Computed values

| Compound | Symmetry | Functional | Shear modulus [GPa] | Young's modulus [GPa] |
|---|---|---|---|---|
| KBaCu2Sb2 | P4mm | r²SCAN+rVV10 | 17 | 45 |
| YRhTe | F-43m | DFT (r2SCAN) | 49 | 127 |
| LiTiZn2 | Fm-3m | DFT-PBEsol | 44 | 111 |
| vanadium antimonate | P2_1/m | r²SCAN+rVV10 | 19 | 47 |
| langasite Ba3Fe3TaSi2O14 | - | r²SCAN+U | 40 | 105 |
| ZnIn2SnP4 | I-42m | r²SCAN+rVV10 | 38 | 97 |
| Te3Se3 | R-3 | r²SCAN+rVV10 | 11 | 27 |
| MgInN2 | I-42d | r²SCAN+rVV10 | 12 | 36 |
| cobalt rhodite | Fd-3m | DFT (r2SCAN) | 63 | 170 |
| Ba2MgTe3 | Pnma | DFT (r2SCAN) | 17 | 44 |
| Li4Hg2P2Se | P-3m1 | r²SCAN+rVV10 | 22 | 57 |
| Dy9S8F11 | C2/m | r²SCAN+rVV10 | 65 | 165 |
| 2H-barium nickelate | P6_3/mmc | r²SCAN+U+rVV10 | 33 | 91 |
| InSnSiAs | R3m | r²SCAN+rVV10 | 35 | 87 |
| SrWMoO7 | P21/c | DFT (r2SCAN) | 18 | 45 |
| YTe2 | P4/nmm | DFT (r2SCAN) | 26 | 69 |